Computed values

tetragonal TaCo2Cu (P4/mmm, no. 123), neutral Cu-on-Co antisite defect, supercell size: 32 atoms; DFT-r2SCAN; D(E) averaged from about 0.4 eV below to about 0.4 eV above E_F 0.489 states/eV per atom
triclinic Nb4Ru5Ir (P-1, no. 2); DFT-PBEsol; bulk modulus B_0 266 GPa
monoclinic Ta9Zn2Pd25 (Cm, no. 8), close dopant pair; DFT-PBEsol; D(E) averaged from about 0.4 eV below to about 0.4 eV above E_F 0.447 states/eV per atom; pair association energy (negative favors association) 0.458 eV
orthorhombic VNiGe(010) surface (Pnma, no. 62), thickness t = 7.2 Å; DFT-HSE06; theoretical band gap E_g 0.00 eV
Zn3V2O8 (Cmce), Fe substituting for V, 1 in 4; optB86b-vdW; theoretical HOMO-LUMO energy gap ΔE_HL 0.391 eV
monoclinic Pd2Pt3Te (C2/m, no. 12); DFT-PBEsol; elastic Debye temperature θ_D 187.3 K
tetragonal HfPt6Cu (P4/mmm, no. 123); DFT-HSE06; D(E) averaged from about 0.4 eV below to about 0.4 eV above E_F 0.615 states/eV per atom
orthorhombic Zn4SSe2Te (Amm2, no. 38), neutral Zn vacancy defect (next to 2 S and 2 Se), 32-atom supercell, elemental reference states; DFT (LDA) (remark: doubtful: it includes the strain energy of another functional's geometry); formation enthalpy 2.75 eV